1. encounter complex in the gas-phase protolytic reaction of TaBr2F3 with HF yielding TaBrF4 and HBr, in the singlet electronic state: ωB97X-D3(BJ) Ta–Br separation for the bond that undergoes scission in the reaction 2.52 Å, Ta-Br Mayer bond order (bond broken by the reaction) 0.96, H–F separation for the bond that undergoes scission in the reaction 0.95 Å, H-F Mayer bond order (bond broken by the reaction) 0.89, r_Ta–F (bond formed during the reaction) 2.39 Å, bond order (Mayer) of the Ta–F bond formed on going from reactants to products 0.23